With r2SCAN-D4//ωB97X-D3(BJ), we obtain for the gas-phase EI fragmentation pathway PH2(NH2) + e⁻ → PH(NH2) + H⁺ + 2e⁻ (remark: not checked against measurements; a structure keeps a stray imaginary mode) a thermochemical threshold energy at 0 K of 16.63 eV.